First-principles data

Calculations on the (110) facet of SnGe (tin germanide) (F-43m) (6.5 Å film, hydrogen-capped) with PET-OMAD-S (machine-learned potential) yield an excess energy per unit surface area vs. the bulk and free H2 molecules of 0.415 J m⁻².
With PBE, we obtain for the (010) facet of SnGeSi4 (Imm2) (8.1 Å film, hydrogen-capped) an excess energy per unit surface area vs. the bulk and free H2 molecules of 0.185 J m⁻².